Calculated properties

According to r2SCAN+rVV10, AgTe5 (Cmcm) has a V/N of 29 Å^3/atom.